{"compound": "C1 Si1", "space_group": "P6₃mc, No. 186", "system": "V_C at the Si-core 90° Shockley partial dislocation on the basal plane, 4H polytype, Burgers vector 1/3⟨1-100⟩, line along ⟨11-20⟩, glide plane (0001), core structure: glide set, with the single-period reconstruction, one defect per 12.3 Å of line", "method": "HSE06 on r²SCAN geometries", "remark": "not checked against measurements", "thermodynamically stable defect charge state at the core, midgap Fermi level [e]": 0.00, "most stable charge state in the bulk with the Fermi level at mid-gap [e]": 2, "+2/+1 charge-state transition energy at the dislocation core, referenced to the bulk valence band edge [eV]": 1.06, "+1/0 charge-state transition energy at the dislocation core, referenced to the bulk valence band edge [eV]": 1.16, "0/-1 charge-state transition energy at the dislocation core, referenced to the bulk valence band edge [eV]": 2.29, "(+2/+1) transition level above the bulk valence band maximum for the defect in bulk material [eV]": 1.67}